Calculations on HfSi3C2Ge2 (P3m1, No. 156) with DFT (LDA) yield a density of states within about 0.2 eV of the Fermi level of 0.343 states/eV per atom.